| formula | symmetry | method | remark | net magnetic moment μ [Bohr magnetons per atom] | experimental value |
|---|---|---|---|---|---|
| Au₂PtI₄ | No. 87 | r2SCAN+D4 | - | 0.0 | - |
| KB₂F₇ | No. 5 | PBE | - | 0.0 | - |
| TiRbF₄ | No. 63 | r²SCAN | - | 0.0 | - |
| LiMg2Zr4Cu | P4/mmm | r²SCAN | - | 0.0 | - |
| AuPd₈ | No. 139 | r²SCAN | - | 0.3 | - |
| BiCuPdO4 | C2/c | r2SCAN+rVV10 | the magnetic order is undecided | 0.0 | - |
| Mg₄O₃F₂ | No. 164 | vdW-DF3-opt2 | - | 0.0 | - |
| SbAsO₃ | No. 14 | r2SCAN+D3 | - | 0.0 | - |
| BiLu₃O₆ | No. 36 | r²SCAN | - | 0.0 | - |
| infinite-layer CuSrO₂ | No. 123 | r²SCAN | - | 0.0 | - |
| Fe₂MgO₄ | No. 14 | r2SCAN+U | - | 0.0 | Fe2MgO4 (spinel, Fd-3m): saturation moment per atom = 0.157 μB (extrapolated to 0 K) |
| VCuCs₂Se₄ | No. 70 | PBE | - | 0.0 | - |
| InCd₂Cs₂ | No. 139 | r²SCAN | - | 0.0 | - |
| AlI₂Br | No. 12 | r2SCAN+D4 | - | 0.0 | - |
| BiPbAsTe | No. 160 | r2SCAN+rVV10 | - | 0.0 | - |
| InTeF7 | P-1 | r2SCAN+rVV10 | - | 0.0 | - |
| MnSeO3·H2O | Ama2 | r2SCAN+U | - | 0.0 | - |
| Lu₂BaTe₄ | No. 63 | r2SCAN+rVV10 | - | 0.0 | - |
| Pb₃Y₂La₃ | No. 193 | r²SCAN | - | 0.3 | - |
| TmRb₃O₃ | No. 12 | r²SCAN | 4f moments left out | 0.0 | - |
| VCs₃I₂Br₃ | No. 63 | r2SCAN+U | - | 0.0 | - |
| cubic spinel MnCo₂O₄ | - | r²SCAN | - | 0.0 | saturation moment per atom = 0.0057 μB (spinel) |
| TaTl₃S₄ | No. 31 | PBE | - | 0.0 | - |
| PbCl2 | Fm-3m | HSE06 | - | 0.0 | - |